Simulation summary

| formula | functional | polaron self-trapping energy [eV] | hopping activation energy Ea [eV] | optical trap depth [eV] |
|---|---|---|---|---|
| a hole in corundum Ga2O3 at strains of +3% and −3% | PBEsol+U | 1.03 | 0.505 | 2.80 |
| excess hole in strained MgO (ε = +1.1%, +1.1%) | PBEsol+U | 0.352 | 0.405 | 1.97 |